Q: What does B3LYP-D4/C-PCM with no outer waters give for [RuO(SO4)(H2O)4] (solvent: water) (octahedral, triplet, ligand bound by 1 sulfuryl O; ligand, in any protonation state: sulfate)?
A: The sulfuryl O–Ru bond distance is 2.038 Å, the bond length R(Ru–O_oxo) is 1.745 Å, the minimum Ru–O(H2O) bond distance is 2.078 Å and the Ru–H2O bond length (max) is 2.203 Å.